Computed values

We ran r²SCAN+rVV10 on a gain peak (mostly the scissor of BH2 bonded to Si) in the infrared difference spectrum (after less before, reacting groups only, field normal to the surface, 20 cm-1 line width) of the step BH3(g) → BH2* + H* (at two bonded surface atoms (bare Si and bare Si)) on Si(110) slab with H atoms on the remaining surface sites (1.3 nm² surface cell) (remark: the product may have lower forms) and found that its harmonic wavenumber is 1128 cm-1. We ran PBEsol on the band of the O-H stretch of OH bonded to Si (2 modes per cell) at the reacting site before the step O-H* + Si(nPr)Cl3 → O-Si(nPr)Cl2* + HCl on amorphous SiO2 surface carrying 4.1 × 10¹⁴ OH/cm² (1.5 nm² surface cell) (remark: such values missed their lab check in r2SCAN+rVV10; one small patch, and a learned potential made the glass) and found that its harmonic wavenumber (intensity-weighted mean) is 3742 cm-1.